Simulation summary

r2SCAN+rVV10 predicts that the reaction HfCl4 → HfCl3* + Cl* at a full inhibitor layer of aniline (bound by aniline → C6H6N* + H*; 3.6 per nm²) on bare CoSi2(111), ending in a Si-Co-Si trilayer (1.10 nm² cell) has a TS bond length of the reacting Hf–Cl pair of 2.89 Å, a TS bond length of the reacting Hf–Si pair of 2.80 Å and a TS bond length of the reacting Cl–Si pair of 2.57 Å.
r2SCAN+rVV10 predicts that the reaction HfCl4 → HfCl3* + Cl* at a full inhibitor layer of 1,2-ethanedithiol (bound by ethanedithiol → C2H5S2* + ½ H2; 6.1 per nm²), less one molecule per cell, on bare Cu(111) (1.48 nm² cell) (remark: a surface atom is drawn up, over an unknown barrier; an unconfirmed saddle; the reference layer relaxed to a lower form) has a TS bond length of the reacting Hf–Cl pair of 3.52 Å and a TS bond length of the reacting Cl–Cu pair of 2.36 Å.
r2SCAN+rVV10 predicts that the reaction HfCl4 → HfCl3* + Cl* at a full inhibitor layer of (dimethylamino)trimethylsilane (bound by SiMe3(NMe2) → SiC5H14N* + ½ H2; 1.9 per nm²), less one molecule per cell, on clean (111) surface of iridium (lateral cell area: 1.59 nm²) has a TS bond length of the reacting Hf–Cl pair of 3.39 Å and a TS bond length of the reacting Cl–Ir pair of 2.36 Å.